DFT results

## Cs3Li3Fe3AsS5 (P1), two widely spaced dopants
SevenNet-l3i5 (machine-learned potential) results
interaction energy of the pair (negative for attraction): 0.056 eV

## Mg2Hg3Zn2SbTe6 (P1), short dopant–dopant distance
optB88-vdW results
remark: doubtful: it includes the strain energy of another functional's geometry
interaction energy of the pair (negative for attraction): -0.291 eV